First-principles data

[r2SCAN] orthorhombic B4CEr2 in Immm: incompressibility = 175 GPa
[r2SCAN] triclinic Mg4MoO16Ti5 in P1: shear modulus μ = 62 GPa, elastic modulus (E) = 161 GPa